SiGe (Pmc21)
functional: GFN1-xTB (tight binding)
bulk modulus: 78 GPa

ordered Sn$_{0.75}$Si$_{0.25}$O$_2$ (R$\bar{3}$)
functional: r2SCAN
electron effective mass: 0.21 m_e